First-principles data

In dangling bond (backed by two P and one O) with added OH near the interface of Al2O3 on In-terminated InP(001), InP side of interface 2 with Al2O3 (lower InP(001) face, cation-terminated), distance 0.3 Å
functional: DFT-HSE06
remark: one site in one model; shallow levels aren't counted; a lower structure may be missing; the passivant also bonds to other atoms
thermodynamically stable charge state for all Fermi levels in the InP gap: 0.00 e